First-principles data

Task: estimate the DFT (r2SCAN) result for an Ag2 Ni1 Ti2(001) slab [I4/mmm].
Answer: work function Φ 3.68 eV

Q: What does r2SCAN+rVV10 give for a Ge8 Sn1(10-10) slab [P-3]?
A: The work function Φ is 4.75 eV.